Computed values

Calculations on SnAl<sub>2</sub>SrBa<sub>2</sub>O<sub>9</sub> [P-3m1] (+1.5% biaxial strain in the (0001) plane) with PET-OMat-S (machine-learned potential) yield a cell volume per atom of 13.1 Å³/atom.

With MACE-MPA-0 (machine-learned potential), we obtain for Rb2KAs [P63/mmc] (+0.5% biaxial strain in the (0001) plane) a cell volume per atom of 41.7 Å³/atom.